When Sr$_2$Pd$_6$CuAg$_3$ intermetallic (P$\bar{6}$m2) is calculated with MACE-MPA-0 (machine-learned potential), the transverse elastic wave velocity in the polycrystal is 2.166 km s⁻¹ and the Debye characteristic temperature from elastic data is 266.2 K.

We ran PET-OMat-S (machine-learned potential) on barium strontium calcium sulfide (BaSr$_2$CaS$_4$) (Cmmm) and found that its transverse elastic wave velocity in the polycrystal is 2.926 km s⁻¹ and its Debye characteristic temperature from elastic data is 317.8 K.

We ran MACE-MPA-0 (machine-learned potential) on IrNi$_2$RuCu$_2$ intermetallic (C2/m) and found that its transverse elastic wave velocity in the polycrystal is 2.719 km s⁻¹ and its Debye characteristic temperature from elastic data is 390.3 K.

When CrFe3Ir4 (I4/mmm) is calculated with DFT (PBEsol) (remark: doubtful), the transverse elastic wave velocity in the polycrystal is 3.247 km s⁻¹ and the Debye characteristic temperature from elastic data is 460.0 K.

When AlAgTeSe (I2$_1$2$_1$2$_1$) is calculated with r2SCAN meta-GGA, the transverse elastic wave velocity in the polycrystal is 1.823 km s⁻¹ and the Debye characteristic temperature from elastic data is 202.3 K.

We ran rigid-ion Morse (force field) on Ba3SrCa2O6 (P-62m) and found that its transverse elastic wave velocity in the polycrystal is 2.497 km s⁻¹ and its Debye characteristic temperature from elastic data is 319.5 K.

When barium strontium gold oxide (Ba$_2$Sr$_3$Au$_2$O$_8$) (Fmm2) is calculated with SevenNet-l3i5+D3(BJ) (machine-learned potential), the transverse elastic wave velocity in the polycrystal is 2.126 km s⁻¹ and the Debye characteristic temperature from elastic data is 280.1 K.

When Y6As4PBi (C2/m) is calculated with PET-OMAD-S (machine-learned potential), the transverse elastic wave velocity in the polycrystal is 2.762 km s⁻¹ and the Debye characteristic temperature from elastic data is 314.3 K.

We ran GFN1-xTB (tight binding) on ordered AlP$_{0.8}$Sb$_{0.2}$ (Imm2) and found that its transverse elastic wave velocity in the polycrystal is 3.443 km s⁻¹ and its Debye characteristic temperature from elastic data is 408.7 K.

We ran DFT (PBEsol) on Sc$_6$CuAuAl$_4$ intermetallic (I4/mmm) and found that its transverse elastic wave velocity in the polycrystal is 2.950 km s⁻¹ and its Debye characteristic temperature from elastic data is 370.7 K.

We ran PET-MAD-S 1.6 (machine-learned potential) on Sn$_4$Pb$_4$S$_2$Te$_5$Se (P2/m) and found that its transverse elastic wave velocity in the polycrystal is 1.801 km s⁻¹ and its Debye characteristic temperature from elastic data is 190.0 K.

We ran MACE-MPA-0 (machine-learned potential) on SrCaY4O8 (F-43m) and found that its transverse elastic wave velocity in the polycrystal is 3.143 km s⁻¹ and its Debye characteristic temperature from elastic data is 410.1 K.